{"compound": "TaNbC2", "space_group": "P-6m2", "method": "PET-OMat-S (machine-learned potential)", "Voigt–Reuss–Hill shear modulus [GPa]": 56.30, "aggregate Young's modulus Y (VRH) [GPa]": 156.1}
{"compound": "In2PAs", "space_group": "R3m", "method": "PET-OMat-S+D3(BJ) (machine-learned potential)", "Voigt–Reuss–Hill shear modulus [GPa]": 27.89, "aggregate Young's modulus Y (VRH) [GPa]": 72.21, "elastic stiffness coefficient c11 [GPa]": 102.6, "elastic stiffness coefficient c12 [GPa]": 40.33, "elastic stiffness coefficient c13 [GPa]": 32.85, "elastic stiffness coefficient c33 [GPa]": 110.0}
{"compound": "SnSi4C5", "space_group": "P3m1", "method": "PET-OMat-S (machine-learned potential)", "Voigt–Reuss–Hill shear modulus [GPa]": 154.3, "aggregate Young's modulus Y (VRH) [GPa]": 359.4, "elastic stiffness coefficient c11 [GPa]": 391.5, "elastic stiffness coefficient c12 [GPa]": 81.07, "elastic stiffness coefficient c13 [GPa]": 46.18, "elastic stiffness coefficient c33 [GPa]": 478.9}
{"compound": "GaAs", "experiment": "shear modulus 46.6 GPa, Young's modulus 120 GPa (zincblende), Poisson's ratio 0.29 (sphalerite), microindentation hardness 720 kgf/mm², longitudinal speed of sound 5.24 km/s", "method": "GFN1-xTB (tight binding)", "Voigt–Reuss–Hill shear modulus [GPa]": 29.78, "aggregate Young's modulus Y (VRH) [GPa]": 75.84, "energy relative to wurtzite [meV atom⁻¹]": -4.91, "polycrystalline Poisson's ratio ν (Hill average)": 0.273, "empirical Vickers hardness estimate [GPa]": 4.497, "speed of sound (longitudinal, polycrystalline) [km s⁻¹]": 4.375}